AsCoNi in F-43m, No. 216
functional: HSEsol
calculated band gap: 0.0 eV

NaUO4 in R-3m, +2.4% biaxial strain in the (0001) plane
functional: rVV10+SOC
calculated band gap: 0.0 eV

BeGeLi<sub>2</sub>Se<sub>4</sub> in Ama2, No. 40
functional: GGA-PBEsol
calculated band gap: 0.0 eV

GeMn<sub>8</sub> in I4/mmm, No. 139, +1.6% equibiaxial strain in (001)
functional: HSE
calculated band gap: 0.0 eV

CsFeI2Br in C2/m, spins up-up-down
functional: GGA-PBEsol
calculated band gap: 0.2 eV

AuAg2Te2 in C2/m, (010) biaxial strain, ε = -2.4%
functional: r²SCAN
calculated band gap: 0.0 eV

ZrCoGe in Pnma, -1% uniaxial strain along [010]
functional: HSE
calculated band gap: 0.0 eV

ordered CsRbTe<sub>0.5</sub>Se<sub>0.5</sub> in Imma, No. 74
functional: r2SCANh
calculated band gap: 2.8 eV